We ran r2SCAN+D3(BJ) on ordered MoS0.25Se1.75 (P3m1) and found that its volume per atom is 20.1 Å³ per atom.